Computed values

According to PBEsol (partly with r2SCAN force constants) + T-matrix and Boltzmann transport, an Er_Si center in 3C-SiC in F-43m, no. 216 (charge -1, no free-carrier scattering, 1e20 defects/cm³) (remark: the same calculation in r2SCAN missed its lab check on dopants that give free carriers; the defect's scattering is probably a little low; from a small supercell, whose images affect the defect strongly) has a relative decrease in lattice thermal conductivity κ_L at 300 K of 68 % and an additional thermal resistivity at 300 K of 4.3 m K/kW.

At the r2SCAN + T-matrix and Boltzmann transport level, a F_i center in cubic BAs (charge -1, no free-carrier scattering, 1e20 defects/cm³) (remark: this method missed its lab check on dopants that give free carriers) shows a relative decrease in lattice thermal conductivity κ_L at 300 K of 80 % and an additional thermal resistivity at 300 K of 2.8 m K/kW.

At the HSE06 (partly with r2SCAN force constants) + T-matrix and Boltzmann transport level, an O_i center in cubic diamond (C) (neutral, 1e20 defects/cm³) (remark: the same calculation in r2SCAN missed its lab check; from a small supercell, whose images affect the defect strongly) shows a relative decrease in lattice thermal conductivity κ_L at 300 K of 58 % and an additional thermal resistivity at 300 K of 0.53 m K/kW.

According to PBEsol (partly with r2SCAN force constants) + T-matrix and Boltzmann transport, Ta on Ge's site in zinc-blende GeSi in F-43m (ordered model, charge -1, 2 unpaired electrons, no free-carrier scattering, 1e20 defects/cm³) (remark: the same calculation in r2SCAN missed its lab check on dopants that give free carriers; leaves out scattering by the defect's spin or reorientation; from a small supercell, whose images affect the defect strongly; the real, disordered material conducts heat much less well) has a relative decrease in lattice thermal conductivity κ_L at 300 K of 68 % and an additional thermal resistivity at 300 K of 20 m K/kW.

According to HSE06 (partly with r2SCAN force constants) + T-matrix and Boltzmann transport, a P_N center in wurtzite AlN in P6_3mc, no. 186 (neutral, 1e20 defects/cm³, averaged over directions) (remark: the same calculation in r2SCAN missed its lab check) has a relative decrease in lattice thermal conductivity κ_L at 300 K of 46 % and an additional thermal resistivity at 300 K of 2.5 m K/kW.

At the PBEsol (partly with r2SCAN force constants) + T-matrix and Boltzmann transport level, a La_Mg center in MgO in Fm-3m, no. 225 (charge +1, no free-carrier scattering, 1e20 defects/cm³) (remark: the same calculation in r2SCAN missed its lab check on dopants that give free carriers; the defect's scattering is probably a little low) shows a relative decrease in lattice thermal conductivity κ_L at 300 K of 37 % and an additional thermal resistivity at 300 K of 11 m K/kW.

At the r2SCAN + T-matrix and Boltzmann transport level, a C_N center in β-Si3N4 (2c (on the threefold axis) N site, charge -1, no free-carrier scattering, 1e20 defects/cm³, averaged over directions) (remark: this method missed its lab check on dopants that give free carriers; the defect's scattering is probably a little low; the change in the bonds probably reaches beyond the atoms calculated; this method makes the pure crystal's conductivity far too high; a defect's relative effect may be much too large) shows a relative decrease in lattice thermal conductivity κ_L at 300 K of 12 %.

According to HSE06 (partly with r2SCAN force constants) + T-matrix and Boltzmann transport, a Si_i center in ZB GaAs (charge +2, no free-carrier scattering, 1e20 defects/cm³) (remark: the same calculation in r2SCAN missed its lab check on dopants that give free carriers; the defect's scattering is probably a little low; from a small supercell, whose images affect the defect strongly) has a relative decrease in lattice thermal conductivity κ_L at 300 K of 36 % and an additional thermal resistivity at 300 K of 12 m K/kW.